{"formula": "Si4O5N2 on Si(001)", "case": "Si atom (bonded to 1 O at 1.62 Å, 1 F at 1.66 Å and 2 Si at 2.31 to 2.35 Å; bonded to the added F; 1.1 Å into the Si from the interface) at a regular Si-Si bond with added F (charge +1; 0.9 Å into the Si from the interface) in a stack", "xc": "DFT-HSE06", "remark": "one small model of the interface", "IAO-derived net atomic charge q(Si) in the ground state [e]": 1.07}
{"formula": "three-N-backbonded Ga dangling bond plus NH₂ near the interface between Si₃N₄ and the polar faces of GaN", "case": "0.6 Å into the GaN from interface 1, the Ga face, (0001), of GaN against Si3N4", "xc": "HISS", "remark": "one site in one model; the site was built around H, so may be tight; a lower structure may be missing; the passivant also bonds to other atoms; its depth differs with its charge; not checked against measurements", "E_b (positive if bound) relative to an isolated NH₂ radical at fixed charge 0 [eV]": 4.73, "E_b(NH₂) relative to the isolated NH₂ radical, E_b > 0 if bound, E_F = E_V of GaN [eV]": 1.61, "ΔE_b (positive if bound) vs. free •NH₂, E_F = (E_VBM + E_CBM)/2 of GaN [eV]": 3.63}